Computed values

| formula | symmetry | case | theory | result |
|---|---|---|---|---|
| monoclinic zirconium trisulphide | P2₁/m | uniaxial strain ∥ [100]: +2.25% | rev-vdW-DF2 | lowest optical phonon at the zone centre (negative if imaginary) 77.71 cm⁻¹ |
| Sr2NaLaIr | P4/mmm | - | HISS | lowest optical phonon at the zone centre (negative if imaginary) 49.30 cm⁻¹ |
| tetragonal Cd₈SeTe₇ | P-4m2 | - | Stillinger-Weber (force field) | lowest optical phonon at the zone centre (negative if imaginary) 53.95 cm⁻¹ |
| In4P2AsSb | P3m1 | - | hybrid DFT (HSE06) | lowest optical phonon at the zone centre (negative if imaginary) 33.53 cm⁻¹ |
| orthorhombic HgP₂ | Pna2₁ | uniaxial strain ∥ [001]: -0.75% | DFT (r2SCAN) | lowest optical phonon at the zone centre (negative if imaginary) 41.61 cm⁻¹; mean electronic relative permittivity 11.67; long-wavelength refractive index (mean over directions) 3.417 |
| trigonal In₇Zn₂ | P-31m | lattice fixed to that of In₇Pb₂ | PET-OMat-S (machine-learned potential) | lowest optical phonon at the zone centre (negative if imaginary) -31.93 cm⁻¹ |
| orthorhombic Sn₂V₂CGe₃ | Pmm2 | - | PET-OMat-S (machine-learned potential) | lowest optical phonon at the zone centre (negative if imaginary) -109.2 cm⁻¹ |
| rhombohedral CdRhF₆ | R-3 | - | PET-OMat-S (machine-learned potential) | lowest optical phonon at the zone centre (negative if imaginary) 97.75 cm⁻¹ |
| Bi2Te3 | P21/m | - | PET-OMat-S (machine-learned potential) | lowest optical phonon at the zone centre (negative if imaginary) 29.53 cm⁻¹ |
| hexagonal ZrGa₂ | P6/mmm | [0001]–[11-20] shear strain: +1.5% | DFT (r2SCAN) | lowest optical phonon at the zone centre (negative if imaginary) 24.02 cm⁻¹ |
| monoclinic Nb₂CP₂ | C2/m | - | r2SCAN+D3(BJ) | lowest optical phonon at the zone centre (negative if imaginary) 132.7 cm⁻¹ |
| rhombohedral Mg₄ZnSe₅ | R3m | - | DFT (r2SCAN) | lowest optical phonon at the zone centre (negative if imaginary) 34.20 cm⁻¹; mean electronic relative permittivity 4.638; long-wavelength refractive index (mean over directions) 2.154; birefringence (extraordinary less ordinary index) -0.033 |
| inverse perovskite Sr₃SnO | - | (001) biaxial strain, ε = +1.2% | N12 | lowest optical phonon at the zone centre (negative if imaginary) 86.33 cm⁻¹ |
| trigonal Co₂Al₂Ge | P-3m1 | - | DFT (r2SCAN) | lowest optical phonon at the zone centre (negative if imaginary) 156.4 cm⁻¹ |
| tetragonal Co₂ZrGe₂ | I4/mmm | +1.6% equibiaxial strain in (110), other strain components zero | PET-OMat-S (machine-learned potential) | lowest optical phonon at the zone centre (negative if imaginary) 115.5 cm⁻¹ |
| orthorhombic Sr₄SSe₃ | Cmmm | - | DFT (r2SCAN) | lowest optical phonon at the zone centre (negative if imaginary) 72.59 cm⁻¹; mean electronic relative permittivity 4.588; long-wavelength refractive index (mean over directions) 2.142 |